Computed values

Q: What does harmonic phonons in HSE06 (as a correction to r²SCAN's) give for α-PbO2-type germanium oxide (element: Ge)?
A: The one-dimensional root-mean-square displacement of germanium at 0 K (HSE06) is 0.0313 Å and the one-dimensional root-mean-square displacement of germanium at 298 K (HSE06) is 0.049 Å.